Simulation summary

Cu2HfTeSeS (space group C2/m, no. 12) by r2SCAN meta-GGA -> hole mass (along b) 0.12 m_e, hole mass (at 4° from c) 0.60 m_e, hole mass (at 4° from the normal to the bc plane) 3.2 m_e
MgMn5O8 (space group I-4m2, no. 119) by r2SCAN+U -> hole mass (in the ab plane) 7.1 m_e, hole mass (along c) 1.9 m_e
Ba3Sr3Sb2N2 (space group P6_3/mmc, no. 194) by r2SCAN+rVV10 -> hole mass (in the ab plane) 0.56 m_e, hole mass (along c) 0.22 m_e
Rb2TcClF5 (space group I4mm, no. 107) by r2SCAN meta-GGA -> hole mass (in the ab plane) 28 m_e
TbZnB5O10 (space group P2_1/c, no. 14) by r2SCAN meta-GGA -> hole mass (along b) 4.8 m_e, hole mass (at 16° from the normal to the ab plane) 13 m_e, hole mass (at 16° from a) 26 m_e
CsTlCo2Br8 (space group P-1, no. 2) by r2SCAN+U+rVV10 -> hole mass (at 2° from [110]) 2.7 m_e, hole mass (at 15° from [1−10]) 3.9 m_e, hole mass (at 15° from the normal to the ab plane) 9.6 m_e
C11H9Cl2N3O4 (space group P-1, no. 2) by r2SCAN+rVV10 -> hole mass (at 3° from c) 4.3 m_e, hole mass (at 9° from a) 6.2 m_e
Sr3Ga2P4 (space group C2/c, no. 15) by r2SCAN meta-GGA -> hole mass (at 3° from c) 0.22 m_e, hole mass (along b) 0.86 m_e, hole mass (at 3° from the normal to the bc plane) 0.91 m_e
C20H8Cl2N4O4 (space group P2_1/c, no. 14) by r2SCAN+rVV10 -> hole mass (along b) 9.4 m_e, hole mass (at 14° from the normal to the bc plane) 14 m_e, hole mass (at 14° from c) 14 m_e
KTlMoCl6 (space group P-31c) by r2SCAN+U+rVV10 -> hole mass (in the ab plane) 2.6 m_e, hole mass (along c) 4.7 m_e
(H3O)PF6 (space group P-1, no. 2) by r2SCAN+rVV10 -> hole mass (at 28° from [111]) 6.7 m_e, hole mass (at 12° from [1−1−1]) 13 m_e
KTlHg2F8 (space group P2/m, no. 10) by r2SCAN meta-GGA -> hole mass (along b) 4.0 m_e, hole mass (at 9° from [101]) 9.7 m_e, hole mass (at 24° from a) 33 m_e
CsTl2ClF2 (space group P2_1/m, no. 11) by r2SCAN+rVV10 -> hole mass (along a) 1.4 m_e, hole mass (along b) 1.5 m_e
Bi2S3 (space group R-3c, no. 167) by r2SCAN+rVV10 -> hole mass (in the ab plane) 0.27 m_e, hole mass (along c) 0.78 m_e
ScWN3 (space group R3c) by r2SCAN meta-GGA -> hole mass (in the ab plane) 1.9 m_e, hole mass (along c) 1.7 m_e
RbPSeS2 (space group Immm, no. 71) by r2SCAN+rVV10 -> hole mass (along a) 0.75 m_e, hole mass (along c) 1.4 m_e, hole mass (along b) 3.3 m_e
WMo2Te2Se4 (space group P3m1) by r2SCAN+rVV10 -> hole mass (in the ab plane) 0.73 m_e
C5H5N6NaO (space group P2_1/c, no. 14) by r2SCAN+rVV10 -> hole mass (along b) 2.3 m_e, hole mass (at 2° from c) 5.6 m_e
C12H11BrN2O (space group P-1, no. 2) by r2SCAN+rVV10 -> hole mass (at 4° from a) 2.3 m_e, hole mass (at 12° from the normal to the ac plane) 12 m_e
KMgRhCl6 (space group P312) by r2SCAN+rVV10 -> hole mass (in the ab plane) 11 m_e, hole mass (along c) 8.2 m_e
Zr2Br3Cl3 (space group P-62m, no. 189) by r2SCAN+rVV10 -> hole mass (along c) 0.088 m_e
NaMnBO3 (space group C2/c) by r2SCAN+U -> hole mass (along b) 5.1 m_e, hole mass (at 20° from the normal to the ab plane) 8.8 m_e, hole mass (at 20° from a) 15 m_e
CaH4P2O8 (space group P-1, no. 2) by r2SCAN meta-GGA -> hole mass (at 3° from [10−1]) 19 m_e, hole mass (at 25° from [101]) 28 m_e
K3Nd2AcTe6 (space group C2/m, no. 12) by r2SCAN+rVV10 -> hole mass (along a) 0.50 m_e, hole mass (along b) 0.50 m_e, hole mass (normal to the ab plane) 2.1 m_e